[PBE+D3(BJ)] LiInBr2I2 (P2/m, No. 10), In-site Sn (SnIn), site fraction 1/4: lattice parameter a = 6.670 angstrom, cell parameter along the b axis = 4.079 angstrom, c lattice constant = 6.871 angstrom, doped-site bond distance d_avg, averaged over the 6 nearest neighbours = 2.925 angstrom, ΔV_atom/V_atom = 0.108 %
[DFT-PBE] NiPt (R-3m, No. 166), (11-20) surface plane, film thickness 8.1 Å: net spin moment = 0.59 μ_B/atom
[DFT-PBEsol] Li3Al2GaO6 (C2/m, No. 12): average distance d_avg from Ga to the 6 nearest atoms = 1.989 angstrom, average distance d_avg from Al to the 6 nearest atoms = 1.924 angstrom
[DFT-PBEsol] hcp Ag (P63/mmc), (0001) surface, 9.6 Å film (remark: doubtful: it includes the strain energy of another functional's geometry): specific surface energy = 0.97 J m-2 [experiment: Ag (Fm-3m): mean surface energy 1.14 J/m² (crystal-vapour)]
[r2SCAN+SOC] CdI2-type platinum(IV) selenide, 2D form, 1 layer thick (remark: doubtful: it includes the strain energy of another functional's geometry): formation enthalpy = -0.43 eV/atom
[DFT-PBEsol] TiNiSi2 (Pmn21), (100) surface, 9.5 Å film: mean nearest-neighbour (NN) spacing = 2.381 angstrom, film thickness (nucleus to nucleus) = 7.848 angstrom, separation of the closest pair of atoms = 2.288 angstrom
[DFT-PBE] Mo3CrN4 (P-3m1, No. 164), (10-10) surface plane, film thickness 4.9 Å (remark: doubtful): DOS within ~0.2 eV of EF = 0.566 states/eV per atom
[rVV10] GeBi2Te4 (R3m), Sb substituting for Ge, 1 in 4: lattice parameter a = 4.464 angstrom, c lattice constant = 42.10 angstrom, doped-site bond distance d_avg, averaged over the 3 nearest neighbours = 3.002 angstrom, ΔV_atom/V_atom = 1.447 %
[DFT-PBE] strontium titanium oxide (Cm, No. 8), Ti-site vanadium, 25% V-doped, under +0.75% (11-20) epitaxial strain: total spin moment ms of the cell = 1 μB
[PBE+D4] barium disulfide (C2/c, No. 15), neutral missing Ba atom (VBa), 24 atoms/cell: total spin moment ms of the cell = 1.998 μB, highest spin magnetic moment among all atomic sites = 0.120 μB
[optB88-vdW] TaNb5N6 (Pmm2, No. 25), neutral missing Nb atom (VNb) (site 1 of 3), 24 atoms/cell (remark: doubtful): total spin moment ms of the cell = 0.000 μB, highest spin magnetic moment among all atomic sites = 0.001 μB
[MACE-MPA-0 (machine-learned potential)] YCoGa5 (P4/mmm, No. 123), Co-site Ni (NiCo), site fraction 1/4: energy of substitution = -0.04 eV